Q: What does r²SCAN give for CaLa2Cu (P4mm)?
A: The density of states at the Fermi level is 1.04 per eV per atom.

Q: What does r²SCAN give for Nd3Tl (Pm-3m)?
A: The density of states at the Fermi level is 0.92 per eV per atom.

Q: What does r²SCAN give for Mg3Ag4 (I4/mmm)?
A: The density of states at the Fermi level is 0.29 per eV per atom.

Task: estimate the r²SCAN result for NbRh2Ir (P4/mmm).
Answer: density of states at the Fermi level 0.43 per eV per atom

Task: estimate the r²SCAN result for ThMoB4 (Cmmm).
Answer: density of states at the Fermi level 0.33 per eV per atom

Q: What does r²SCAN give for V6GaSn (Pm-3)?
A: The density of states at the Fermi level is 0.83 per eV per atom.

Q: What does r²SCAN give for Zr4GeSb7 (Pm)?
A: The density of states at the Fermi level is 0.26 per eV per atom.

Q: What does r²SCAN give for Nb5Cu (P4/mmm)?
A: The density of states at the Fermi level is 1.01 per eV per atom.

Q: What does r²SCAN+U+rVV10 give for CsCuMn2I8 (P-3)?
A: The density of states at the Fermi level is 0.36 per eV per atom.

Task: estimate the r²SCAN result for Sc2HfZr6 (C2/m).
Answer: density of states at the Fermi level 1.07 per eV per atom

Q: What does r²SCAN give for Mg2Ag7ZnSb2 (Cmmm)?
A: The density of states at the Fermi level is 0.31 per eV per atom.

Task: estimate the r²SCAN result for BaZn2Ga (R-3m).
Answer: density of states at the Fermi level 0.66 per eV per atom